First-principles data

SiO2 on pseudomorphic Si0.5Ge0.5(001) with the in-plane lattice constant of Si, Si dangling bond (backed by two Si and one Ge, a centre of the Pb family) near the interface, 0.9 Å into the Si0.5Ge0.5 from interface 1, total charge -1, reaction: Si-H + H in a bond of the channel → bare Si + H2 / HISS (remark: one path at one site in one model; the bonds that change differ from those named; the products have a lower arrangement; the same calculation in HSE06 missed its lab check) / energy of the final state relative to the neutral dangling bond alone, H2 in the gas and an electron at the conduction edge of Si0.5Ge0.5: -0.13 eV